Computed values

DFT-LDA gives a two-dimensional structure of WS₂ (parallel-stacked bilayer, S on top of W) (remark: doubtful) an electron affinity χ of 4.21 eV.

optB88-vdW predicts that a sheet of SnS2 (two layers, turned 180°, S over a deeper S) has an electron affinity χ of 5.56 eV.